First-principles data

Ta2WMoN4 [P3m1], neutral antisite Ta on the Mo sublattice, 32 atoms/cell | GAM | density of states within about 0.4 eV of the Fermi level 0.292 states/eV per atom
CaLaPd5As2 [P4/mmm], neutral Ca vacancy defect, 36 atoms/cell | r2SCAN | density of states within about 0.4 eV of the Fermi level 0.413 states/eV per atom
ZrTaNb2 [P4/mmm] | rev-vdW-DF2 | density of states within about 0.4 eV of the Fermi level 1.474 states/eV per atom
MoNi2 [P6/mmm] | PBEsol | density of states within about 0.4 eV of the Fermi level 1.128 states/eV per atom
WMo2Ru3 [P-6m2], neutral Mo vacancy defect, 54 atoms/cell | PBEsol | density of states within about 0.4 eV of the Fermi level 0.952 states/eV per atom
Nb4NiInC2 [P-6m2], Fe dopant on a Ni site, sublattice concentration 1/4 | PBEsol | density of states within about 0.4 eV of the Fermi level 0.519 states/eV per atom | spin polarisation near the Fermi level -1.48 % | largest spin moment on one atom 0.995 μB
MnRhBi3 [C2/m], Re dopant on a Mn site (10-fold site), sublattice concentration 1/6 | PBEsol | density of states within about 0.4 eV of the Fermi level 0.625 states/eV per atom | spin polarisation near the Fermi level -17.77 % | net spin moment of the cell 16.95 μB | largest spin moment on one atom 3.805 μB
Rh3NiAl4 [P4/mmm], neutral Rh-on-Al antisite (8-fold site), 32-atom cell | PBEsol | density of states within about 0.4 eV of the Fermi level 0.470 states/eV per atom
Ta3NbC2N2 [P-6m2], neutral Nb vacancy defect, 32 atoms/cell | HISS | density of states within about 0.4 eV of the Fermi level 0.297 states/eV per atom
HfPd5Zn [P4/mmm] | vdW-DF2 | density of states within about 0.4 eV of the Fermi level 0.431 states/eV per atom
SnPt11Al4 [Pm], far pair | r2SCAN+SOC | density of states within about 0.4 eV of the Fermi level 0.240 states/eV per atom
TaNi2Si2 [Fmmm] | HISS | density of states within about 0.4 eV of the Fermi level 0.253 states/eV per atom
Mg3Zr4 [P63/m] | HSE06 | density of states within about 0.4 eV of the Fermi level 0.644 states/eV per atom
Ba2Ag3InAl4 [P-4m2], neutral Ba vacancy defect, 30 atoms/cell | HSEsol | density of states within about 0.4 eV of the Fermi level 0.471 states/eV per atom
Ca3LaAl8 [R3m] | HSE12s | density of states within about 0.4 eV of the Fermi level 0.434 states/eV per atom
Sc3BiN [R-3m] | r2SCAN | density of states within about 0.4 eV of the Fermi level 0.888 states/eV per atom